Simulation summary

harmonic transition-state theory on optB88-vdW//rev-vdW-DF2 gives the reaction SiHSiH* → 2 SiH* on Rh(100) (remark: the same calculation in rev-vdW-DF2 missed its lab check on barriers) a log10 of the reverse reaction rate per site in s⁻¹ at unit coverages and 300 °C of 3.1. rev-vdW-DF2 predicts that Al(CH2CHCH2)(CH3)* → Al(CH2CHCH2)* + CH3* on Al-terminated Ni2Al3(10-11) (remark: this method puts whole depositions too far uphill) has a reaction energy at infinite separation of the adsorbed species of -0.20 eV. r2SCAN molecular dynamics gives one impact of a neutral 15 eV Ar atom on reconstructed F-terminated a-Al2O3 surface (θ_in = 0°, aimed 0.1 Å from the topmost atom, here F, along a line 0.07 Å from F 1.3 Å above the top and 0.98 Å from Al in the top level, surface at 0 K) (remark: not checked against measurements; one trajectory, not a mean; a learned potential made the glass) a post-relaxation number of broken bonds between the remaining slab atoms of 2 and a number of new slab bonds among the atoms that stay, after relaxing of 2. hybrid DFT (HSE06) predicts that an N vacancy with added F near the Al2O3/GaN(0001) interface (1.5 Å from the Al2O3/Ga-face GaN(0001) interface (interface 1), on the GaN side) (remark: one site in one model; a metastable level; its depth differs with its charge; this method missed its lab check) has a thermodynamic charge transition level ε(+1/0) referenced to the GaN valence band maximum of 1.81 eV. HISS predicts that N_O near the interface of the SiO2-capped polar faces of GaN (2.0 Angstrom into the amorphous SiO2 layer from interface 2, the N-face (000-1) GaN/SiO2 interface, site bonded to 1 Ga, 1 Si) (remark: one site in one model; shallow levels aren't counted) has a preferred charge state in the p-type limit (Fermi level at the GaN VBM) of 2 e and a q(E_F = E_CBM), GaN of -1 e. HSE06 on r2SCAN geometries predicts that an O atom (bonded to 4 Zn at 1.87 to 1.96 Å) in amorphous Ga-Zn oxide (Ga:Zn = 1:5) (defect-free, quenched sample 6) (remark: such values missed their lab check; a learned potential made the glass) has an oxygen-17 quadrupolar coupling C_Q of -1.61 MHz. HISS gives Ag on Zr's site in monoclinic ZrO2 in P21/c (net spin 1 μB at charge +2 and 0 μB at charge +1, in a metastable form at charge +1) (remark: the same atoms are lower as another defect; the host itself traps this carrier about as well; this method missed its lab check) an ε(2+/+) − E_v of 0.85 eV and an E_c − ε(2+/+) of 5.29 eV. CCSD(T)//ωB97X-D3(BJ) gives the gas-phase dissociative electron attachment e⁻ + GaMe2(nBu) → GaMe(nBu) + CH3⁻ (remark: not checked against measurements) a thermochemical threshold at 0 K of 3.21 eV. r2SCAN-D4//ωB97X-D3(BJ) gives the reactant complex of the gas-phase protolysis Ti(N(CH3)2)3Cp + CH3OH → Ti(N(CH3)2)2(CH3O)Cp + HN(CH3)2 (singlet) (remark: not checked against measurements) an enthalpy at 298 K with respect to the infinitely separated reactants of -29.4 kJ mol⁻¹. hybrid DFT (HSE06) gives W on Ga's site with added F near the interface of amorphous HfO2 on amorphous InGaZnO4 (2.8 Å into the amorphous InGaZnO4 from interface 1) (remark: one site in one model; not checked against measurements) an E_bind of F (isolated-atom reference, positive = stable against loss of the atom), same charge +1 with and without the atom of 3.71 eV. rev-vdW-DF2 predicts that the elementary step SiH3Cl(ads) → SiH3(ads) + Cl(ads) on CH2CHCH2-precovered (2.9 nm⁻²) δ-Ni2Si(100) with Ni termination, indexed in the b < a < c setting (slab area 1.05 × 10⁻¹⁴ cm² per cell) (remark: the barrier may be too high, as the path starts above the reactants' lowest state; the layer rearranges into a higher form than its reference, and a lower one may exist; the barrier may be too low, as DFT didn't follow the whole path) has a Si–Cl distance in the transition state, breaking bond of 2.97 Å, a modulus of the imaginary harmonic frequency of the transition structure on a rigid slab of 36 1/cm, a net Bader charge on the adsorbate in the activated complex of -0.41 e and an E_ZPE(TS) − E_ZPE(IS) of 0.01 eV. r2SCAN+rVV10 predicts that the reaction In(CH3)3(g) → In(CH3)2* + CH3* (dissociative adsorption; In(CH3)2 goes to the P atom and CH3 to the Ga atom) at two bonded surface atoms (bare Ga and bare P) on clean (110) surface of GaP (simulation box cross-sectional area: 1.25 nm2) (remark: its k-points omit Γ, so the gap may be too wide) has a calculated gap between the highest occupied and lowest unoccupied levels of the unreacted thin slab (surface states included) of 1.87 eV and a calculated band gap of the thin slab with adsorbed products (surface states included) of 1.85 eV. rev-vdW-DF2 gives MoO2Cl2 adsorbed on Mo(321) precovered with 7.2 Cl per nm² (1.11 nm² cell) (remark: a rough estimate, and no saddle) an E_barrier for adlayer penetration, from the gas phase of 0.11 eV. transition-state theory with Eckart tunneling on ωB97M-V//ωB97X-D3(BJ) gives the vapor-phase conversion of BCl(CH3)2 and Al(CH3)3 into B(CH3)3 and Al(CH3)2Cl by exchange of ligands (remark: not checked against measurements; overstated, as the saddle lies below the reactants) a high-pressure-limit log₁₀(reaction efficiency per collision) at 100 °C of -3.8, a high-pressure-limit log₁₀(reaction efficiency per collision) at 200 °C of -4.2, a high-pressure-limit log₁₀(reaction efficiency per collision) at 300 °C of -4.5 and a high-pressure-limit log₁₀(reaction efficiency per collision) at 400 °C of -4.6. hybrid DFT (HSE06) predicts that the C-Sc pair (C_i–Sc_Si) in 4H-silicon carbide (4H polytype, charge -2, spin 1/2, on the quasi-cubic site of Si, about Cs symmetry, nucleus: Si with 5 C at 1.86 to 1.94 Å, 1.86 Å from the atom with the most spin) (remark: the isotropic part lacks core polarization) has a ²⁹Si isotropic hf coupling (A_xx + A_yy + A_zz)/3 of 35.4 MHz and a ²⁹Si dipolar hyperfine coupling T (A∥ = a_iso + 2T) of -1.62 MHz. HSE06 on r2SCAN geometries gives an O atom (bonded to 2 In and 1 Ga at 1.84 to 2.17 Å) in a-In-Ga-O (cation ratio In:Ga = 1:2) (quenched structure 7, no defects) (remark: such values missed their lab check; a learned potential made the glass) an oxygen-17 quadrupolar coupling C_Q of 4.34 MHz. r2SCAN+rVV10 gives the reaction O-Sn(iPr)(NMe2)2* + H2O → O-Sn(iPr)(NMe2)(OH)* + HNMe2 (co-reactant's ligand exchange; following O-H* + Sn(iPr)(NMe2)3 → O-Sn(iPr)(NMe2)2* + HNMe2; the grafted Sn is bonded to one O of the surface) on hydroxylated rutile SnO2(110) at terminal and bridging OH coverages of 4.7 and 4.7 per nm² (slab model with a 1.29 nm² lateral cell) (remark: sensitive to the slab's thickness) a ΔZPE‡ (transition state minus adsorbed state) of -0.09 eV, a zero-point vibrational contribution to the energy of the activated complex, relative to the separated reactants of 0.01 eV and a zero-point vibrational energy (ZPVE) correction to the adsorption energy of the reactant before it reacts of 0.10 eV. PBEsol ΔSCF on r2SCAN+rVV10 geometries predicts that a Cl atom (in Cl4Mo; bonded to Mo, and to Ir of the surface; one of 3 alike) of the adsorbed product of the step MoCl5 → MoCl4* + Cl* on uncovered (111) face of iridium (adsorption density 0.98 nm⁻²) (remark: its lab check passed, but had no case like this; the product may have lower forms) has a Cl 2p3/2 core-level binding energy (CLBE, Fermi-level reference, aligned to one measured peak) of 198.47 eV. rev-vdW-DF2 predicts that the reaction Ni(CH3C(O)CHC(CH2)O)* → Ni* + CH3C(O)CHC(CH2)O* on Ni/Si-terminated NiSi(010) (axes b < a < c) has a Ni–O distance in the transition state, breaking bond of 2.28 Å, a modulus of the imaginary harmonic frequency of the transition structure on a rigid slab of 47 1/cm, a net Bader charge on the adsorbate in the activated complex of -1.62 e and an E_ZPE(TS) − E_ZPE(IS) of -0.01 eV. LAK with a full core hole on r2SCAN geometries predicts that an O atom (neighbours In at 2.12 Å (which has 6 O), In at 2.18 Å (6 O), In at 2.27 Å (6 O), In at 2.45 Å (6 O)) in a-In-Zn-O (cation ratio In:Zn = 1:1) (defect-free quenched configuration #5, spectral broadening 1 eV, measured ZnO peak used as the energy calibration standard) (remark: such values missed their lab check; a learned potential made the glass) has an E_onset (O K-edge, σ = 0.25 Mb) of 531.28 eV, an O K-edge XAS centroid (528–548 eV) of 537.94 eV, a position of the 1st of 3 absorption peaks at the O K edge of 533.0 eV, a hν at the 2nd of 3 O K-edge absorption maxima of 537.9 eV and an energy of the 3rd of 3 peaks in the O K-edge XAS spectrum of 539.9 eV. rev-vdW-DF2//r2SCAN+rVV10 predicts that the reaction N-Zr(NMe2)3* + NH3 + NH3 → N-Zr(NH2)(NMe2)2* + HNMe2 + NH3 (co-reactant's ligand exchange; following N-H* + Zr(NMe2)4 → N-Zr(NMe2)3* + HNMe2; the grafted Zr is bonded to one NH and one NH2 of the surface) on β-Si3N4(0001) with respective NH2 and NH surface densities of 6.0 and 6.0 nm⁻² (simulation box cross-sectional area: 1.50 nm2) (remark: not checked against measurements) has an energy of the separated products relative to the separated reactants of 0.21 eV, a final-state energy with the by-product desorbed, referenced to the isolated reactants (best site found) of -0.02 eV, a reaction energy from isolated reactants to adsorbed products (before desorption) of -0.61 eV and an E_des of both gaseous products of 0.82 eV. G0W0 from r2SCAN + r2SCAN relaxation energies gives an Au substitutional on In (Au_In) in ordered In0.5Al0.5P in P-4m2 (remark: spin-orbit coupling matters here, and is left out; less sure for a partly filled d or f shell; not converged with the cell's size; not checked against measurements) an ε(-/2-) − E_v of 1.39 eV. transition-state theory on rev-vdW-DF2//r2SCAN+rVV10 predicts that the reaction SiCl3* → SiCl2* + Cl* (further dissociation; following Si2Cl6 → SiCl3* + SiCl3*; the grafted Si is bonded to no atom of the surface; SiCl3 = trichlorosilyl) on bare TiN(100) facet (slab model with a 1.16 nm² lateral cell) (remark: not checked against measurements; its electronic state is in doubt) has a log10 of the rate coefficient for crossing the barrier, in s⁻¹, at 100 °C of 4.0, a log10 of the rate coefficient for crossing the barrier, in s⁻¹, at 200 °C of 6.0, a log10 of the rate coefficient for crossing the barrier, in s⁻¹, at 300 °C of 7.2 and a log10 of the rate coefficient for crossing the barrier, in s⁻¹, at 400 °C of 8.1. rev-vdW-DF2 predicts that the sublimation Ti2(dmae)4(C2H4O2)2(s) → Ti2(dmae)4(C2H4O2)2(g) (C2H4O2 has SMILES [O-]CC[O-]) (molecular crystal, space group P-1, Z = 1 in the primitive cell) (remark: this method missed its lab check on differences between like compounds; probably too high, as the crystal has no thermal expansion or disorder) has a S_gas − S_solid at 298 K and 1 bar of 261 J/(mol K). r2SCAN molecular dynamics predicts that the recoil ejection of H from the surface of H-terminated Si(111) with an additional 1.7 H per nm² (hydrogen at the very top of the slab, attached through 1 H–Si bond, recoiling perpendicularly outward, 0 K, 1.15 nm² cell) (remark: this method missed its lab check on differences between elements' cohesive energies; from the kinematics of one elastic head-on hit from behind, so not a sputtering threshold) has an incident He ion energy E_i at which T_max reaches the recoil threshold of 5.44 eV, an incident Ne ion energy E_i at which T_max reaches the recoil threshold of 19.3 eV, an incident Ar ion energy E_i at which T_max reaches the recoil threshold of 36.4 eV, an incident Kr ion energy E_i at which T_max reaches the recoil threshold of 74.4 eV, an incident Xe ion energy E_i at which T_max reaches the recoil threshold of 116 eV and a knock-on threshold (incident electron energy) of 1.61 keV. PBEsol on r2SCAN geometries predicts that one impact of a neutral 25 eV Ar atom on unterminated amorphous InGaZnO4 (incidence along the surface normal, lateral distance 0.86 Å to the O atom 2.0 Å below the top and 1.02 Å to the Zn atom 2.0 Å below the top, slab temperature 0 K, at peak projectile force) (remark: not checked against measurements; one trajectory, not a mean; a learned potential made the glass) has a relative potential energy (reference: substrate at rest, projectile far from the surface) of 13.47 eV. ωB97M-V//r2SCAN+rVV10 with a CCSD(T) cluster correction predicts that the etch step (*CH2)2(*O)SiF + HF(g) + NH3(g) → (*CH2)(*O)SiF2 + *CH3 + NH3(g) (HF breaking the Si-C back bond, with NH3 as the proton's relay; CH2 in place of two of the site's O neighbours) on α-cristobalite SiO2(101) with 4.9 single silanols per nm² (1.63 nm² cell) (remark: not checked against measurements) has a net reaction energy including product desorption, relative to the separated reactants of -0.99 eV, a reaction energy from the separated reactants to the adsorbed products, before desorption of -1.18 eV and an energy change on desorption of the gaseous product of 0.19 eV. DFT (r2SCAN) predicts that Br bound to the Ti vacancy in Ti5Si3 (pentatitanium trisilicide) in P63/mcm (energetically most favorable Ti site, Br adjacent to 5 Ti and 3 Si) (remark: not checked against measurements; includes the vacancy's move to another kind of site) has an interstitial Br–vacancy binding energy without zero-point correction (positive = attractive) of 0.37 eV and a ZPE-corrected binding energy of interstitial bromine to the vacancy (positive for attraction) of 0.38 eV. DFT (r2SCAN) predicts that an Os substitutional on Si (Os_Si) in TiSi2 (titanium disilicide) in Cmcm (most stable of the symmetry-inequivalent sites, chemical-potential limits from the pure elements or the onset of spontaneous vacancies, other compounds neglected) (remark: not checked against measurements) has a solution energy of Os under Ti-rich conditions, relative to bulk Os of -0.20 eV and a solution energy of Os under Si-rich conditions, relative to bulk Os of 0.51 eV. r2SCAN-D4/SMD//B3LYP-D4 predicts that the aqueous cleavage of the Ge-Ge bond of Ge(OH)3-GeH3 (a cluster model of germanium) by water (helped by H3PO4) (3 further explicit waters, etchant at 1 mol/L, associative path) (remark: this method missed its lab check; in ωB97M-V/SMD it lies below a neighboring minimum, so is no barrier from that side) has an activation free energy ΔG‡ from the isolated reactants to TS1 at 25 °C (H transfer with formation of the Ge-O bond) of 33.0 kJ mol⁻¹, a Gibbs energy of the fourth transition state relative to the separated reactants (Ge-Ge breaks and H transfer, 25 °C) of 149.8 kJ/mol and a TS5 Gibbs energy minus the sum of the isolated reactant Gibbs energies (2 H transfers, T = 25 °C) of 134.7 kJ mol⁻¹. r2SCAN on r2SCAN+rVV10 geometries predicts that a surface Hf atom (bonded to 4 F and O, and to 2 N of the adsorbate; 0.3 Å above the adsorbate-free surface's top heavy atom) beside intact adsorbed Sn(NMe2)4 on fluorinated monoclinic HfO2(-111) with a surface F density of 18.3 × 10¹⁴ cm⁻² (adsorption density 0.76 nm⁻²) (remark: the surface is metastable, as it has a lower form; a bond of the surface opens) has a ground-state Bader charge of Hf of 2.68 e. DFT (r2SCAN) predicts that missing O atom with S added, near the boundary of amorphous Al2O3 on amorphous InGaZnO4 (distance from interface 2 into the amorphous InGaZnO4: 0.7 Å) (remark: one site in one model; one charge is only metastable; the passivant doesn't stay bonded at the defect; includes a wider rearrangement of the stack; an unsure charge correction; its depth differs with its charge; the same calculation in HSE06 missed its lab check) has a (+4/+3) charge transition level above the a-InGaZnO4 VBM of 2.96 eV.